Calculated properties

With HISS, we obtain for a NbCoP(10-10) slab (P-62m, hexagonal) (10.4 Å thick film) (remark: doubtful: it includes the strain energy of another functional's geometry) a surface energy γ of 3.02 J/m^2.
Calculations on the (11-20) surface of Ti3Cu4Al2 (P-3m1) (8.5 Å film) with DFT (LDA) yield a D(E) averaged from about 0.2 eV below to about 0.2 eV above EF of 0.814 states/eV per atom, a spin polarization near EF of -1.35 % and a largest local spin magnetic moment μ_spin of 0.755 μ_B.
With HSEsol, we obtain for a cobalt-on-zinc substitution (Co_{Zn}) in tetragonal spinel ZnV2O4 (substituted fraction x = 1/4) (remark: not the ground state; doubtful: the cells may be in different spin or electronic states, so their differences needn't come from the stated change) a D(E) averaged from about 0.4 eV below to about 0.4 eV above EF of 0.000 states/eV per atom.
With DFT (r2SCAN), we obtain for MgScAu2 (Fm-3m, cubic) a calculated bandgap of 0.00 eV.
Calculations on a phosphorus-on-oxygen substitution (PO) (site 1 of 2) in Ca3MoO6 (R-3, rhombohedral) (substituted fraction x = 1/24) with hybrid DFT (HSE06) yield a calculated maximum gap around the Fermi energy of 1.723 eV, a calculated ε(lowest unoccupied) − ε(highest occupied) of 1.723 eV, a net magnetic moment of the simulation cell (spin only) of 1 μ_B and a largest local spin magnetic moment μ_spin of 0.508 μ_B.
Calculations on a neutral vacant gallium site (VGa) in InGaNAs (Pmm2, orthorhombic) (supercell of 32 atoms) with DFT (r2SCAN) (remark: doubtful: a label or description may not fit the structure that was computed) yield a mean radial shift ⟨Δr⟩ of the defect's first neighbours (negative if inward) of 0.484 angstrom.
Calculations on a tellurium-on-ruthenium substitution (TeRu) in FeSi-type RuSi (P213, cubic) (substituted fraction x = 1/16) with hybrid DFT (HSE06) (remark: doubtful) yield a net magnetic moment of the simulation cell (spin only) of 0.250 μ_B and a largest local spin magnetic moment μ_spin of 0.110 μ_B.
With rVV10, we obtain for an antimony-on-silicon substitution (SbSi) in Si2SSe3 (Cm, monoclinic) (x_Sb = 12.5%) a calculated maximum gap around the Fermi energy of 0.657 eV and a calculated ε(lowest unoccupied) − ε(highest occupied) of 0.000 eV.
With r2SCAN+D3(BJ), we obtain for a BaO3(010) slab (Aea2, orthorhombic) (14.3 Å thick film) a surface energy γ of 0.50 J/m^2.
Calculations on V3Mn (Fm-3m) with DFT (r2SCAN) yield an a-axis length of 5.824 angstrom, a density of 6.986 g/cc, an average nearest-neighbor distance of 2.522 angstrom and a minimum distance between any two atoms of 2.522 angstrom.
With DFT (r2SCAN), we obtain for a phosphorus-on-antimony substitution (PSb) (site 2 of 2) in CaSb (R3m, rhombohedral) (substituted fraction x = 1/16) an a-axis length of 4.858 angstrom, a cell length c of 19.07 angstrom, a mean distance between the dopant and its 7 nearest neighbours of 2.999 angstrom and a change in cell volume per atom of -1.814 %.
Calculations on a hafnium-on-zirconium substitution (HfZr) in ZrNbRu2 (P4/mmm, tetragonal) (substituted fraction x = 1/8) with DFT (r2SCAN) yield a substitution energy of -0.27 eV.
Calculations on a 2D sheet of LaBrI2 (Cmcm, orthorhombic) (2 ML) with HSE12s yield an ionisation energy of 6.95 eV.
With hybrid DFT (HSE06), we obtain for Nb substituting for Mg in AlB2-type MgB2 (P6/mmm) (25% Nb) a D(E) averaged from about 0.4 eV below to about 0.4 eV above EF of 0.204 states/eV per atom.
With DFT (r2SCAN), we obtain for Nb2CuAl3 (P63/mmc, hexagonal) an atomic volume of 15.1 Å³ per atom.
Calculations on a silver-on-platinum substitution (AgPt) in FePtCu2 (I-4m2, tetragonal) (substituted fraction x = 1/8) with DFT (r2SCAN) yield a D(E) averaged from about 0.4 eV below to about 0.4 eV above EF of 0.568 states/eV per atom, a spin polarization near EF of -56.01 %, a net magnetic moment of the simulation cell (spin only) of 28.61 μ_B and a largest local spin magnetic moment μ_spin of 3.331 μ_B.
With DFT (r2SCAN), we obtain for TiRh2Al (I4/mmm, tetragonal) an a-axis length of 4.133 angstrom, a cell length c of 6.569 angstrom, a density of 8.308 g/cc, an average nearest-neighbor distance of 2.639 angstrom and a minimum distance between any two atoms of 2.639 angstrom.
With hybrid DFT (HSE06), we obtain for the (110) surface of Nb3Ni2 (I4/mmm) (9.0 Å film) a calculated bandgap of 0.00 eV.
With DFT (r2SCAN), we obtain for a neutral Cd vacancy in MgCdZn2O4 (P-42m) (32-atom cell) a calculated maximum gap around the Fermi energy of 1.327 eV and a calculated ε(lowest unoccupied) − ε(highest occupied) of 0.000 eV.
Calculations on Pd substituting for Ni (9-fold site) in Hf2TiPt2Ni2As4 (Pm) (1 in 6) with DFT (r2SCAN) yield a substitution energy of 0.18 eV.
With DFT (r2SCAN), we obtain for a nickel-on-silicon substitution (NiSi) in orthorhombic MgSiN2 (substituted fraction x = 1/8) (remark: doubtful) a net magnetic moment of the simulation cell (spin only) of 3.993 μ_B and a largest local spin magnetic moment μ_spin of 1.864 μ_B.
Calculations on VSnO4 (I41md, tetragonal) with BEEF-vdW yield a largest local spin magnetic moment μ_spin of 1.006 μ_B.
With r2SCAN-L, we obtain for a scandium-on-calcium substitution (ScCa) (site 1 of 3) in breyite (CaSiO3) (P-1, triclinic) (substituted fraction x = 1/6) a net magnetic moment of the simulation cell (spin only) of 0.944 μ_B and a largest local spin magnetic moment μ_spin of 0.712 μ_B.
With PET-MAD-S 1.6 (machine-learned potential), we obtain for neutral antisite scandium on the lanthanum sublattice (ScLa) in LaScAl4 (C2/m, monoclinic) (vs. pure elements, 36 atoms/cell) a defect formation enthalpy ΔHf of 0.01 eV.